crystal & system & theory & remark & result \\
\hline
atomic Zn adsorbed on Cu(111) & - & rev-vdW-DF2 & this method missed its lab check & adsorption energy (negative values indicate binding) -1.09 eV; formation energy relative to Zn(s) 0.01 eV \\
atomic F adsorbed on bare monoclinic HfO₂(001) & coverage of 0.95 nm⁻² & rev-vdW-DF2//r2SCAN+rVV10 & not checked against measurements; the surface is metastable, as it has a lower form; a bond of the surface opens & E_ads (negative for stable adsorption) -3.70 eV; adsorption energy per half F₂ molecule consumed, free F₂ as reference -2.52 eV \\
hydroxylated anatase TiO₂(001) (4.7 terminal OH per nm²) with adsorbed TiCl₄ & coverage 0.78 × 10¹⁴ cm⁻², molecular state & RPBE-D3//r2SCAN+rVV10 & not checked against measurements; the real surface's reconstruction is left out; a bond of the surface opens & E_ads (negative for stable adsorption) -0.98 eV \\
Mo(C₆H₆)(CO)₃ adsorbed on Mo(110) with an O precoverage of 11.4 nm⁻² & in-plane cell area 1.75 nm² & RPBE//rev-vdW-DF2 & the same calculation in rev-vdW-DF2 missed its lab check on clean surfaces; the layer rearranges into a higher form than its reference, and a lower one may exist; the layer has a lower arrangement that the search missed & adsorption energy (negative values indicate binding) 1.25 eV \\
SiH3OC(CH3)(CHC(CH3)(O)) adsorbed on Co/Si-terminated CoSi(100) & - & RPBE//rev-vdW-DF2 & the same calculation in rev-vdW-DF2 missed its lab check; a lower, chelated state may have been missed & adsorption energy (negative values indicate binding) -1.02 eV; energy of formation from CH₄(g), H₂O(g), SiH₄(g) and H₂(g) 5.18 eV \\
SiF₂ adsorbed on clean Ge(100)-(2×2), primitive cell, buckled dimers & coverage 0.78 × 10¹⁴ cm⁻², molecular state & HSE06-D3//r2SCAN+rVV10 & the same calculation in r2SCAN+rVV10 missed its lab check & E_ads (negative for stable adsorption) -1.94 eV \\
atomic Cl adsorbed on α-cristobalite SiO2(101) with 4.9 Si-CH3 per nm² & coverage of 0.61 nm⁻² & ωB97M-V//r2SCAN+rVV10 & not checked against measurements; at best metastable, as a reacted form is lower in r2SCAN+rVV10 & E_ads (negative for stable adsorption) 0.03 eV; adsorption energy per half Cl₂ molecule consumed, free Cl₂ as reference 1.28 eV \\
BH₃(ad) on a Rh(111) slab preloaded with 1.3 acac ligands per nm² & 1.57 nm² cell, acac: acetylacetonate & r2SCAN+rVV10//rev-vdW-DF2 & the same calculation in rev-vdW-DF2 missed its lab check on clean surfaces; the slab's lower magnetic state isn't used & adsorption energy (negative values indicate binding) -3.01 eV \\
RuO₄ adsorbed on Ru(0001) with an H precoverage of 7.9 nm⁻² & in-plane cell area 1.02 nm² & optB88-vdW//rev-vdW-DF2 & the same calculation in rev-vdW-DF2 missed its lab check on clean surfaces; an adsorbed state may be short-lived; it may split as it lands & adsorption energy (negative values indicate binding) -4.29 eV \\
BCl₃* on rutile SnO₂(110) fluorinated with 4.7 on-top and 4.7 bridging F per nm² & coverage 0.78 × 10¹⁴ cm⁻², molecular state & RPBE-D3//r2SCAN+rVV10 & not checked against measurements; depends on the slab's thickness; at best metastable, as a reacted form is lower in r2SCAN+rVV10 & E_ads (negative for stable adsorption) -0.28 eV \\
WF6 adsorbed on β-Si3N4(0001) with 6.0 NH2 and 6.0 NH per nm² & coverage 0.67 per nm², intact & ωB97M-V//r2SCAN+rVV10 & not checked against measurements & E_ads (negative for stable adsorption) -1.01 eV \\
SiCl₄ adsorbed on the fluorinated α-Al₂O₃(0001) surface with a bridging F density of 15.3 nm⁻² & coverage 0.73 × 10¹⁴ cm⁻², molecular state & RPA+rSE@PBEsol//r2SCAN+rVV10 & not checked against measurements & E_ads (negative for stable adsorption) -0.27 eV \\
ZrCl₄ on an isolated h-BN monolayer (no support) & coverage 0.74 × 10¹⁴ cm⁻², molecular state & HSE06-D3//r2SCAN+rVV10 & not checked against measurements & E_ads (negative for stable adsorption) -0.53 eV \\
SiH₂Cl₂/m-ZrO₂(1̄11) (clean surface) & coverage 0.75 × 10¹⁴ cm⁻², molecular state & RPA@PBEsol//r2SCAN+rVV10 & not checked against measurements; at best metastable, as a reacted form is lower in r2SCAN+rVV10 & E_ads (negative for stable adsorption) -1.23 eV \\
Al/Sc-terminated Al₃Sc(111) with adsorbed CH₃NC(CH₃)NCH₂ & - & rev-vdW-DF2 & this method missed its lab check & adsorption energy (negative values indicate binding) -3.09 eV; formation energy E_f with respect to gaseous CH₄, NH₃ and H₂ 3.05 eV \\
GeH₄ on mono-F-terminated Si(100)-(2×1), both dimer atoms carrying one F each & coverage 0.85 × 10¹⁴ cm⁻², molecular state & HSE06-D3//r2SCAN+rVV10 & not checked against measurements & E_ads (negative for stable adsorption) -0.28 eV \\
Ni/Si-terminated NiSi(111) with adsorbed SiFI₃ & - & rev-vdW-DF2 & this method missed its lab check & adsorption energy (negative values indicate binding) -0.73 eV; energy of formation from HF(g), SiH₄(g), HI(g) and H₂(g) -3.89 eV \\
NH2 adsorbed on GaN(0001), with NH2 on three in four of the top Ga atoms and NH3 on the rest & coverage 0.95 × 10¹⁴ cm⁻², molecular state & ωB97M-V//r2SCAN+rVV10 & not checked against measurements; the slab has an unscreened polarization field & E_ads (negative for stable adsorption) -0.21 eV \\
Al/Ir-terminated IrAl(110) with adsorbed Al(C₂H₅)₃ & - & RPBE//rev-vdW-DF2 & the same calculation in rev-vdW-DF2 missed its lab check; a bond is so stretched that an adsorbate may be little more than its pieces; some starts fell apart, so it may be short-lived & adsorption energy (negative values indicate binding) -0.58 eV; E_f [reference phases: Al(s), CH₄(g), H₂(g)] 4.38 eV \\
SiHBr₃/C54-TiSi₂(131) (Si/Ti-terminated, axis convention a < b < c) & - & r2SCAN+rVV10//rev-vdW-DF2 & the same calculation in rev-vdW-DF2 missed its lab check; some starts fell apart, so it may be short-lived & adsorption energy (negative values indicate binding) -1.21 eV; formation energy E_f with respect to gaseous HBr, SiH₄ and H₂ -3.61 eV \\
adsorbed W(CO)₆ on the Si₀.₅Ge₀.₅(100)-2×1 surface with singly H-terminated dimers (one H per dimer atom) & coverage 0.82 × 10¹⁴ cm⁻², molecular state & ωB97M-V//r2SCAN+rVV10 & not checked against measurements; one random arrangement of the alloy & E_ads (negative for stable adsorption) -0.53 eV \\
H2O2 adsorbed on bare InP(110) & coverage 0.68 per nm², intact & RPBE-D3//r2SCAN+rVV10 & the same calculation in r2SCAN+rVV10 missed its lab check; at best metastable, as a reacted form is lower in r2SCAN+rVV10 & E_ads (negative for stable adsorption) -0.73 eV \\
GaMe3 adsorbed on a free monolayer of WS2 & coverage 0.72 × 10¹⁴ cm⁻², molecular state & RPBE-D3//r2SCAN+rVV10 & not checked against measurements & E_ads (negative for stable adsorption) -0.56 eV \\
H₂O on an a-InGaZnO₄ surface with an OH density of 6.9 nm⁻² & coverage 0.86 × 10¹⁴ cm⁻², molecular state & r2SCAN+rVV10 & not checked against measurements; one small patch, and a learned potential made the glass; the surface is metastable, as it has a lower form & E_ads (negative for stable adsorption) -1.09 eV \\